DFT results

- tetragonal STO (I4/mcm, no. 140), Re_{Ti}, charge 0, spin 3/2, about C4h symmetry, nucleus: Ti with 6 O at 1.93 to 1.96 Å, 3.92 Å from the atom with the most spin, mean of 6 alike: PBEsol on HSE06 geometries (remark: not checked against measurements; some of the distortion may be the host's own) ⁴⁷Ti quadrupolar coupling constant -2.53 MHz